crystal & space group & system & method & remark & result & observed \\
\hline
InLa$_2$Ni$_2$ & P4/mbm & (100) facet, 11.3 Å film & r2SCAN & - & density of electronic states g(E) within roughly 0.2 eV on either side of the Fermi level 0.742 states/eV per atom & - \\
Cr$_2$N$_3$Zr & Fmmm & C$_\text{i}^{0}$ center, 24-atom cell & PBEsol & - & maximum host-atom displacement 0.739 Å & - \\
BC8 silicon & - & V$_\text{Si}^{0}$ center, 32-atom cell, from the pure elements & PBEsol & doubtful: it includes the strain energy of another functional's geometry & formation energy E$_f$ 2.0 eV & Si (Fd-3m): vacancy formation energy = 3.6 eV (EPR) \\
MgO$_3$Pb$_2$ & P4mm & As$_\text{O}$ center (site 3 of 3), 8.33% As & PBE & doubtful: the moment doesn't fit the electron count, so bands are partly filled on this k-mesh & net μ$_{spin}$ per cell 0.875 μB; largest on-site spin moment 0.417 μB & - \\
MgO$_6$Zn$_5$ & P3m1 & V$_\text{Zn}^{0}$ center (site 5 of 5), 36-atom cell, from the pure elements & PBEsol+D3(BJ) & doubtful: it includes the strain energy of another functional's geometry & formation energy E$_f$ 6.3 eV & - \\
YIn2AlO6 & R3 & neutral In-on-Y antisite, 40-atom cell & PBEsol & - & theoretical largest gap near E$_F$ 2.295 eV; theoretical energy gap between occupied and unoccupied states 2.295 eV & - \\
Al$_4$AsP$_2$Sb & Cm & - & LAK & doubtful: it includes the strain energy of another functional's geometry & formation energy per atom -0.5 eV atom⁻¹ & - \\
Ge7Si3 & Cm & neutral Ge-on-Si antisite (site 2 of 3), 30-atom cell, Si-rich & PET-OMAD-S (machine-learned potential) & - & formation energy E$_f$ 0.0 eV & - \\